Calculations on the gas-phase abstraction CuI + SiCl3 → Cu + SiCl3I with transition-state theory with Eckart tunneling on ωB97M-V//ωB97X-D3(BJ) (remark: not checked against measurements; overstated, as the saddle lies below the reactants) yield a log10 of the reaction probability per collision (100 °C, high-pressure limit) of -1.1, a log10 of the reaction probability per collision (200 °C, high-pressure limit) of -1.9, a log10 of the reaction probability per collision (300 °C, high-pressure limit) of -2.4 and a log10 of the reaction probability per collision (400 °C, high-pressure limit) of -2.8.